Computed values

[r2SCAN+U] K3MoO4 [Pmn21]: me* along c = 0.73 m_0, me* along a = 0.79 m_0, electron mass parallel to the b-axis = 0.80 m_0
[r2SCAN shifted to the HSE06 gap] GdLuS₃ [Cmcm]: calculated absorption threshold measured from the band-gap energy = 1.13 eV, direct absorption onset at α = 10 μm⁻¹ = 3.12 eV, 589 nm absorption coefficient due to k-conserving transitions = 0.042 per μm, ideal solar cell efficiency η (thickness L = 0.5 μm, direct absorption) = 6.9 %
[DFT (r2SCAN)] TiNiH₃ [Cmcm]: unscreened plasma energy of the conduction electrons = 3.57 eV, minimum unscreened plasma energy over polarizations = 3.21 eV, energy of the lowest plasmon mode = 19.80 eV, total solar absorptance of an opaque surface = 50 %, luminous transmittance T_lum for a 10 nm thin film = 32 %, spectral width of the hyperbolic regime = 0.00 eV
[r2SCAN+rVV10] C₆H₃₈B₂MgN₁₈ [R3̄]: 2p orbital population per B atom (occupied states) = 2.9, boron 2p band centre (filled states only, valence band top at zero) = -1.37 eV, 2p orbital population per C atom (occupied states) = 1.8, carbon 2p band centre (filled states only, valence band top at zero) = -5.87 eV, 2p orbital population per N atom (occupied states) = 4.2, nitrogen 2p band centre (filled states only, valence band top at zero) = -4.37 eV
[r2SCAN+rVV10] UHBr₆ [P1̄]: principal EFG component Vzz at the H site = 0.53 ×10²¹ V/m², η of the EFG at H = 0.12, H quadrupolar coupling magnitude = 0.037 MHz, position of the highest-frequency peak in the hydrogen NQR spectrum = 0.029 MHz
[DFT (r2SCAN)] CrRuO₄ [I4₁md]: average chromium spin moment with its induced spin polarisation included = 2.43 μB, average ruthenium spin moment with its induced spin polarisation included = 2.42 μB
[DFT (r2SCAN)] Cs₇Cu₆F₁₉ [P2₁/c]: calculated smallest direct gap = 1.50 eV
[DFT (r2SCAN)] ThMgSn [I4/mmm]: principal EFG component Vzz at the Th site = 13.9 ×10²¹ V/m², η of the EFG at Th = 0.00, Th quadrupolar coupling magnitude = 1043 MHz, position of the highest-frequency peak in the thorium NQR spectrum = 313 MHz, principal EFG component Vzz at the Mg site = 0.55 ×10²¹ V/m², η of the EFG at Mg = 0.16